{"formula": "Ru(0001)-p(2×2)-O (θ = 1/4, hcp sites)", "case": "S atom (bonded to 2 C, and to Ru of the surface) of intact adsorbed thiophene, at a coverage of 0.99/nm²", "xc": "RPBE ΔSCF on r2SCAN+rVV10 geometries", "remark": "its lab check passed, but had no case like this; partly dissociated, with a bond stretched by over 18%; a bond of the surface opens", "S 2p3/2 core-level binding energy (CLBE, Fermi-level reference, aligned to one measured peak) [eV]": 162.47}